Simulation summary

| Crystal | Symmetry | Case | Method | Remark | Result |
|---|---|---|---|---|---|
| amorphous phase of In-Ga-Zn-O with 1:3:6 cation stoichiometry | - | Zn atom (bonded to 4 O; 3.46 Å from the defect) at an O vacancy (charge 0; the missing O was bonded to 1 Ga and 3 Zn; nearest metals Ga at 1.4 Å, Zn at 1.7 Å, Zn at 1.8 Å, Zn at 2.5 Å and Zn at 3.5 Å) | HSE06 on r2SCAN geometries | such values missed their lab check; a learned potential made the glass | nuclear quadrupole coupling constant C_Q of ⁶⁷Zn 18.9 MHz |
| m-hafnia | - | Ta-on-Hf substitution neighboring a Sn-on-Hf substitution, charge +1, atom: O with 1 Sn at 2.07 Å, 1 Ta at 2.07 Å and 1 Hf at 2.10 Å, 2.1 Å from the defect | r2SCAN ΔSCF | such values missed their lab check | O 1s core-level shift relative to the same site in the perfect crystal 0.52 eV; O 1s binding energy minus its site-averaged value in the defect-free lattice 0.28 eV; initial-state O 1s binding-energy shift with respect to the corresponding site in the pristine crystal 0.68 eV; final-state relaxation contribution to the O 1s BE shift from the perfect-lattice value at the same site -0.16 eV |
| hydroxylated α-Al2O3(0001), with 15.3 bridging OH per nm² | - | C atom (in C7H11NZr; bonded to H, 2 C and Zr; one of 5 alike) of the adsorbed product of the step O-H* + O-Zr(C5H5)(NMe2)2* → (O)2Zr(C5H5)(NMe2)* + HNMe2 (earlier: ZrCp(NMe2)3 binds at O-H and loses NMe2 as HNMe2), coverage 0.73 per nm² | HSE06 ΔSCF on r2SCAN+rVV10 geometries | not checked against measurements; the product may have lower forms | C 1s CLS vs. gaseous ZrCp(NMe2)3 (C bonded to H, 2 C and Zr) -1.37 eV |
| reaction SiH2I2* → SiHI2* + H* on Si-terminated IrSi(011) (axes b < a < c) precovered with 2.5 CH2CHCH2 per nm² | - | 1.57 nm² cell | harmonic transition-state theory on RPBE//rev-vdW-DF2 | it may split as it lands; the reactant is unbound in this method, so this means little | log10 of the forward rate constant in s⁻¹ at 200 °C 3.5; log10 of the forward rate constant in s⁻¹ at 300 °C 5.0; log10 of the forward rate constant in s⁻¹ at 400 °C 6.0 |
| adsorbed PH3 on clean TiC(100) | - | coverage 0.82 per nm², reacted: split into PH2 (on C and Ti) and H (on C), 1 P-H bond opened | vdW-DF2 | the same calculation in r2SCAN+rVV10 missed its lab check; other products may be lower | adsorption energy of the reacted state relative to the gas-phase molecule (negative if exothermic) -0.75 eV |
| cubic boron nitride | No. 216 | Si-on-B substitution neighboring a C-on-N substitution, charge +1, spin 1/2, about C3v symmetry, nucleus: N with 4 B at 1.56 Å, 4.95 Å from the atom with the most spin, mean of 3 alike | HSE06 | probably depends on the cell's size | isotropic hyperfine parameter A_iso of ¹⁴N 0.98 MHz; ¹⁴N anisotropic hyperfine constant b (A∥ = a + 2b) 0.96 MHz; e²Qq/h (¹⁴N) 0.10 MHz; atomic spin population (Voronoi partitioning) 0.014 electrons; spin-up minus spin-down s occupation in the atom's PAW sphere 0.001 electrons; spin-up minus spin-down p occupation in the atom's PAW sphere 0.012 electrons |
| dissociation of adsorbed HCl into adsorbed Cl and H on Si/Ti-terminated Ti5Si3(0001) | - | - | RPBE//rev-vdW-DF2 | not checked against measurements; the program warned about an electronic state | reaction energy with each species adsorbed separately -3.33 eV |
| amorphous oxide of Ga and Zn in the atomic ratio 1:2 | - | O atom (neighbours Ga at 1.86 Å (which has 5 O), Zn at 1.95 Å (4 O), Zn at 1.97 Å (4 O), Zn at 2.05 Å (4 O)), defect-free, quenched sample 6, 1 eV broadening, energy scale calibrated to ZnO's measured peak | LAK with a full core hole on r2SCAN geometries | not checked against measurements; a learned potential made the glass | O K-edge XANES peak height (absolute cross section, peak 1 of 2) 1.73 Mb; maximum cross-section σ_max of O K-edge absorption peak 2 of 2 0.56 Mb |